Calculated properties

r2SCAN+rVV10 gives HfCl₄/SrO-terminated tetragonal SrTiO₃(001) (clean) (molecularly adsorbed at 0.83 per nm²) (remark: the real surface's reconstruction is left out; a bond of the surface opens) a shortest Cl(adsorbate)-Sr(surface) bond length of 2.98 Å, a shortest Hf(adsorbate)-O(surface) bond length of 1.85 Å and a largest change in Hf-Cl bond length on adsorption of 0.153 Å.